the Σ21 (541)[-111] symmetric tilt grain boundary in CsCl-type RuAl by RPBE (remark: not checked against measurements) -> work of separation 3.02 J/m²